YGaCu2O4 (yttrium gallium copper oxide) (Imm2, no. 44); SOGGA11 (remark: doubtful: it includes the strain energy of another functional's geometry); formation energy: -1.42 eV/atom
Sb2S2Te (R3m); r2SCAN (remark: doubtful: it includes the strain energy of another functional's geometry); formation energy: -0.20 eV/atom
Mn3Cu4Ge2 (manganese copper germanide) (P-62m, no. 189); SevenNet-0 (machine-learned potential); formation energy: 0.05 eV/atom
Ag2Cu2Ac4O4SeS3 (Fmm2, no. 42); HSE06; formation energy: -2.16 eV/atom
ScPdCu intermetallic (Cmcm, no. 63); r2SCAN; formation energy: -0.60 eV/atom
NbSnS4 (C2/m); r²SCAN+D3(BJ); formation energy: -0.84 eV/atom
Cs2NiH4 (cesium nickel hydride) (I4/mmm, no. 139); MACE-MPA-0 (machine-learned potential); formation energy: -0.24 eV/atom
In3AlGaP5 (indium aluminum gallium phosphide) (Pm, no. 6); SOGGA; formation energy: -0.23 eV/atom
CoPd2Ni5 intermetallic (Immm, no. 71); PET-OMat-S (machine-learned potential); formation energy: 0.06 eV/atom
PtTiS3Te (P3m1, no. 156); HSE06+D3(BJ) (remark: doubtful: it includes the strain energy of another functional's geometry); formation energy: -0.90 eV/atom
Ni6Ru2Si3Ge (Pm, no. 6); r2SCAN; formation energy: -0.48 eV/atom
GaAl4N5 (I4/m); PBEsol; formation energy: -1.11 eV/atom
Ba4Ca4Zn3Cd intermetallic (Cm, no. 8); PBEsol; formation energy: -0.14 eV/atom
Ga2In2CdZnSe4Te4 (C2, no. 5); PET-OMat-S (machine-learned potential); formation energy: -0.49 eV/atom
PuZn2 intermetallic (Fd-3m, no. 227); PBEsol; formation energy: -0.27 eV/atom
Zn7MgSSe7 (Cm, no. 8); PBEsol; formation energy: -0.75 eV/atom